{"formula": "Ge₃Si", "sg": "P3m1", "xc": "HSE12+SOC", "calculated Eg [eV]": 0.82}
{"formula": "ScVO₄", "sg": "Cmcm", "xc": "LDA", "E_form [eV per atom]": -3.20}
{"formula": "InGa₃As₄", "sg": "Pmm2", "xc": "PET-OMAD-S (machine-learned potential)", "remark": "without LO-TO splitting", "highest optical phonon frequency at Γ [cm-1]": 255}
{"formula": "Ga2TeS", "sg": "P-3m1", "case": "+6.75% shear strain between [1-100] and [0001]", "xc": "PET-OMat-S+D3(BJ) (machine-learned potential)", "remark": "without LO-TO splitting", "highest optical phonon frequency at Γ [cm-1]": 303}
{"formula": "K2SrSnTe4", "sg": "I-42m", "case": "+1.5% uniaxial strain along [100], other dimensions held", "xc": "HISS+SOC", "calculated Eg [eV]": 1.89}
{"formula": "Sc₃Os₂Au", "sg": "P4/mmm", "xc": "PET-OMAD-S (machine-learned potential)", "maximum zone-centre vibrational frequency of the computational cell [cm-1]": 316.0}
{"formula": "La₂InSn₃Al₄", "sg": "Amm2", "case": "lattice fixed to that of La₂InGa₃Al₄", "xc": "r2SCAN", "wavenumber of the lowest-lying optical phonon at the Brillouin zone centre (negative if imaginary) [cm-1]": -38.29}
{"formula": "BaNi₂P₂", "sg": "I4/mmm", "case": "+2.4% (001) biaxial strain", "xc": "r2SCAN", "wavenumber of the lowest-lying optical phonon at the Brillouin zone centre (negative if imaginary) [cm-1]": 60.40}
{"formula": "Sc₂NiAl", "sg": "Pmm2", "xc": "PET-OMat-S (machine-learned potential)", "E_form [eV per atom]": -0.43}
{"formula": "Ba₂MnZn₂Sb₂O₂", "sg": "I4/mmm", "xc": "PET-OMat-S (machine-learned potential)", "bulk modulus B0 [GPa]": 51}
{"formula": "AgIn3As2S2", "sg": "P-4m2", "case": "at 1.5 GPa", "xc": "MACE-MPA-0 (machine-learned potential)", "remark": "without LO-TO splitting", "highest optical phonon frequency at Γ [cm-1]": 274}
{"formula": "ScPtPd₂", "sg": "P4/mmm", "xc": "AM05", "density of electronic states g(E) within roughly 0.2 eV on either side of the Fermi level [states/eV per atom]": 0.757, "Fermi velocity averaged over the Fermi surface [10⁵ m/s]": 3.587}
{"formula": "MgZn₄Te₅", "sg": "I-4", "xc": "r²SCAN+D4", "average electronic part of the relative permittivity": 7.151, "long-wavelength refractive index n∞ averaged over polarisation directions": 2.674, "birefringence Δn (ne − no)": -0.001}
{"formula": "CrAgTe₄", "sg": "P2/m", "xc": "PBEsol", "remark": "not the ground state", "vL (polycrystal) [km/s]": 2.904, "vt (polycrystal) [km/s]": 1.582, "Debye characteristic temperature from elastic data [K]": 177.1}
{"formula": "KLiMgTe₂", "sg": "I-4m2", "xc": "LDA", "calculated min. direct gap [eV]": 2.098}
{"formula": "Ba₃SrIn₄N₄", "sg": "I4mm", "xc": "PET-OMAD-S (machine-learned potential)", "E_form [eV per atom]": -0.42}